Computed values

1. AgSnSb (space group F-43m), (110) surface, 7.1 Å film: HSE calculated band gap 0.18 eV
2. CdI2-type HfTe₂, Sb_Te, 1 of 18 replaced: r²SCAN+D3(BJ) substitution energy 1.49 eV
3. Pd₈InGa₂ (space group No. 71): GGA-PBEsol bulk modulus 168 GPa
4. WMoAl₂N₄ (space group No. 156), (11-20)-oriented surface, 6.0 Å thick layer: HSE calculated band gap 1.06 eV
5. BaLaMnNbO6 (space group P1): r²SCAN+rVV10 (remark: not the ground state) calculated widest gap near the Fermi level 1.291 eV, calculated gap between filled and empty levels 1.291 eV
6. CuGa₅O₈ (space group No. 216): WC density of states within about 0.4 eV of the Fermi level 0.482 states/eV per atom, spin polarisation near the Fermi level -6.03 %, largest spin moment on one atom 0.053 μB
7. WSi₇C₈ (space group No. 6), B_C (site 2 of 8), 1 of 16 replaced: r²SCAN+SOC density of states within about 0.4 eV of the Fermi level 0.161 states/eV per atom
8. HgZnTe₂ (space group No. 3), Li_Zn (site 2 of 2), 1 of 6 replaced: MACE-MPA-0 (machine-learned potential) substitution energy -0.69 eV